Simulation summary

Calculations on Zr3HfCr2N6 (space group P-62m) with DFT-PBE (remark: doubtful: it includes the strain energy of another functional's geometry) yield a ΔE_mix vs. P-6m2 ZrHfN2 and P-6m2 ZrCrN2 of 2.261 meV per atom.